First-principles data

Task: estimate the r2SCAN result for an O atom (neighbours Ga at 1.93 Å (which has 5 O), In at 2.05 Å (5 O), In at 2.15 Å (5 O); 2.51 Å from the defect) at an O vacancy with one H 2.5 Å away (charge -1; as H on metal; the missing O was bonded to 2 In, 1 Ga and 1 Zn; the metals nearest to the vacant site are In at 1.6 Å, Ga at 1.7 Å, Zn at 2.3 Å, In at 2.6 Å and In at 3.5 Å) in amorphous phase of In-Ga-Zn-O with 2:3:1 cation stoichiometry (remark: not checked against measurements; a learned potential made the glass; metals trap two of the electrons, and in HSE06 such forms are almost never as stable as charge +1; without the cell's charged background, about 0.2 eV higher per unit of positive charge; with the core hole its sign may differ).
Answer: initial-state O 1s core-level binding energy shift relative to the O average in the defect-free film -0.68 eV and O 1s binding energy shift without final-state effects, relative to the same atom in the absence of the defect -0.72 eV